First-principles data

r²SCAN+D4 run on SiIF5 (Cm) finished: density = 3.11 g/cm³, energy above competing phases = 130 meV/atom
r²SCAN+D4 run on NbSiBr8 (C2/m), non-spin-polarized finished: density = 3.99 g/cm³
DFT (PBE) run on KFeO2 (potassium ferrite) (Pna2_1) finished: density = 3.20 g/cm³, energy above competing phases = -110 meV/atom, cohesive energy = 4.54 eV/atom
r²SCAN+rVV10 run on Rb2AcSe2 (R-3m) finished: density = 4.11 g/cm³, cohesive energy = 3.83 eV/atom, states at Fermi level = 0.398 per eV per atom
DFT (PBE) run on Li2MoO4 (lithium molybdate) (I-42m) finished: density = 2.94 g/cm³, energy above competing phases = 56 meV/atom, cohesive energy = 5.30 eV/atom [experiment: Li2MoO4 (R-3): density = 3.03 g/cm³ (single crystal)]
r2SCAN meta-GGA run on Ni2USi3 (I4/mmm) finished: density = 8.07 g/cm³, energy above competing phases = 45 meV/atom, cohesive energy = 5.36 eV/atom, states at Fermi level = 0.55 per eV per atom
r2SCAN meta-GGA run on Ni3Ta2Si Laves phase, non-spin-polarized finished: density = 12.30 g/cm³, cohesive energy = 6.24 eV/atom, states at Fermi level = 1.204 per eV per atom
r2SCAN meta-GGA run on NiVSi (Pnma) finished: density = 6.25 g/cm³, energy above competing phases = -51 meV/atom, cohesive energy = 5.28 eV/atom, states at Fermi level = 0.24 per eV per atom
DFT (PBEsol) run on Na3SbS3 (R3m) finished: density = 2.65 g/cm³
r2SCAN meta-GGA run on zircon-type ScVO4 (I41/amd) finished: density = 3.78 g/cm³, cohesive energy = 6.48 eV/atom [experiment: density = 3600 kg/m³]
r²SCAN+rVV10 run on InScRb2Br6 (Fm-3m) finished: density = 3.67 g/cm³, energy above competing phases = 68 meV/atom, cohesive energy = 3.44 eV/atom
r2SCAN meta-GGA run on KCuHfTe3 (P21/m) finished: density = 6.07 g/cm³, cohesive energy = 3.90 eV/atom
DFT (PBE) run on Ga2AgLiS4 (I-4) finished: density = 3.72 g/cm³, energy above competing phases = -2 meV/atom, cohesive energy = 3.48 eV/atom
DFT (PBE) run on Mn3B4 (Immm) finished: density = 6.21 g/cm³, energy above competing phases = 36 meV/atom, cohesive energy = 5.65 eV/atom, states at Fermi level = 0.37 per eV per atom [experiment: density = 5.9 g/cm³ (Ta3B4 type, directly measured, not X-ray, direct density measurement)]
BEEF-vdW run on KAu (potassium auride) (P6_3/mmc) finished: density = 5.31 g/cm³, states at Fermi level = 0.29 per eV per atom
r2SCAN meta-GGA run on Na3AsF6 (C2/m) finished: density = 3.00 g/cm³, energy above competing phases = 31 meV/atom, cohesive energy = 3.80 eV/atom
DFT (PBE) run on NbCs3Te4 (Cmc2_1) finished: density = 4.10 g/cm³, energy above competing phases = -43 meV/atom, cohesive energy = 3.20 eV/atom
r2SCAN meta-GGA run on PdFeLi2O4 (I-4m2) finished: density = 5.40 g/cm³, energy above competing phases = 75 meV/atom, cohesive energy = 4.42 eV/atom, states at Fermi level = 0.09 per eV per atom
DFT (PBE) run on CoNaF3 (Cc) finished: density = 2.39 g/cm³, energy above competing phases = 80 meV/atom, cohesive energy = 3.98 eV/atom
r2SCAN meta-GGA run on Pd2CsF6 (Imma) finished: density = 4.85 g/cm³, energy above competing phases = 21 meV/atom, cohesive energy = 3.44 eV/atom
r²SCAN+rVV10 run on IrTe2I (P21/c) finished: density = 8.44 g/cm³, cohesive energy = 3.84 eV/atom
DFT (PBE) run on VTiCl6 (R-3) finished: density = 2.86 g/cm³, cohesive energy = 3.81 eV/atom, states at Fermi level = 0.22 per eV per atom
r²SCAN+rVV10 run on ThCo3Ni2 (P6/mmm) finished: density = 10.52 g/cm³, energy above competing phases = 6 meV/atom, cohesive energy = 5.38 eV/atom, states at Fermi level = 0.79 per eV per atom
r2SCAN meta-GGA run on Al2Be4Ba2O9 (P3) finished: density = 4.53 g/cm³, energy above competing phases = 78 meV/atom, cohesive energy = 6.09 eV/atom